First-principles data

When a 3-atom Ag cluster on α-cristobalite SiO2(101) with 2.4 OSiMe3 and 2.4 OH per nm² (lowest heaped or upright form) is calculated with r2SCAN+rVV10 (remark: may include a change of the surface itself; an atom lies within the surface), the shortest Ag-Ag distance within the cluster is 2.59 Å, the shortest distance to a surface H atom is 2.20 Å, the net Bader charge on the cluster is 0.12 e, the net Hirshfeld spin moment on the cluster is 0.8 μB and the adhesion energy against the free cluster frozen in this shape (positive if bound) is 1.40 eV.
When a cluster of 5 silver atoms on the molybdenum (110) surface with half a monolayer of oxygen ordered (2×1) in threefold hollow sites (most stable 3D or vertical isomer) is calculated with r2SCAN+rVV10, the shortest Ag-Ag distance within the cluster is 2.65 Å, the shortest distance to a surface O atom is 2.34 Å, the net Bader charge on the cluster is 0.12 e, the net Hirshfeld spin moment on the cluster is 0.0 μB and the adhesion energy against the free cluster frozen in this shape (positive if bound) is 5.55 eV.